First-principles data

HSE gives Co3Al3Si (cobalt aluminum silicide) in R-3m a density of states within about 0.4 eV of the Fermi energy of 0.254 states/eV per atom, a degree of spin polarisation around EF of 22.51 % and a largest single-site spin moment (m_max) of 0.649 μB. HSE gives a neutral Ca vacancy defect in Ca-Ga-Bi compound Ca2GaBi4 in I4/mmm (28-atom simulation cell) a density of states within about 0.4 eV of the Fermi energy of 0.396 states/eV per atom. DFT-LDA predicts that Pd substituting for Au (next to 7 Au and 3 In) in Au7In3 in P-3c1 (1 in 42) has a density of states within about 0.4 eV of the Fermi energy of 0.251 states/eV per atom. r²SCAN predicts that substitutional P on the N site in Ti2RhN (titanium rhodium nitride) in R-3m (site fraction 1/7) has a density of states within about 0.4 eV of the Fermi energy of 0.662 states/eV per atom. OFR2 gives substitutional Lu on the Y site (next to 2 As and 4 Se) in Y4AsSe3 in Pm-3m (site fraction 1/16) a density of states within about 0.4 eV of the Fermi energy of 0.436 states/eV per atom. HSE predicts that the Pt-Cd-Ag compound PtCd2Ag2 in Cm has a density of states within about 0.4 eV of the Fermi energy of 0.273 states/eV per atom and a PtAg4–PtCd4 mixing energy (I4/m endmembers as reference) of -70.87 meV/atom. HISS predicts that Mo2C in P-31m has a density of states within about 0.4 eV of the Fermi energy of 0.469 states/eV per atom. v2-sregTM predicts that Zr3S2Te4 in P3m1 has a density of states within about 0.4 eV of the Fermi energy of 0.266 states/eV per atom. GGA-PBEsol gives a neutral Cu vacancy (site 5 of 6) in Ag5Cu6Al in Cm (36-atom cell) a density of states within about 0.4 eV of the Fermi energy of 0.297 states/eV per atom. DFT-LDA gives La substituting for Y in Y3Sc2Sb3 in P63/mcm (5.56% La) a density of states within about 0.4 eV of the Fermi energy of 0.862 states/eV per atom. HSE gives neutral Ta on the Ru site (next to 4 Ta and 4 Ti) in Ti-Ta-Nb-Ru compound Ti3Ta2NbRu6 in P-3m1 (36-atom simulation cell) a density of states within about 0.4 eV of the Fermi energy of 0.427 states/eV per atom. HSE12s predicts that substitutional Ga on the Ge site (site 4 of 6) in Ge3C4 in Cm (site fraction 1/18) has a density of states within about 0.4 eV of the Fermi energy of 0.132 states/eV per atom. DFT-LDA gives a neutral Se vacancy (site 2 of 2) in Sc4Se3S in Cmmm (32-atom cell) a density of states within about 0.4 eV of the Fermi energy of 0.590 states/eV per atom. HSE12 predicts that a neutral Pd self-interstitial in Pt-Pd-In compound PtPd3In4 in R3 (32-atom simulation cell) has a density of states within about 0.4 eV of the Fermi energy of 0.224 states/eV per atom. r²SCAN+rVV10 predicts that Zr3Ti5PN7 in C222 (middle pair) has a density of states within about 0.4 eV of the Fermi energy of 0.455 states/eV per atom. TM gives a neutral Nb vacancy defect in La-Nb-Al compound LaNb2Al4 in I4/mmm (28-atom simulation cell) a density of states within about 0.4 eV of the Fermi energy of 0.686 states/eV per atom.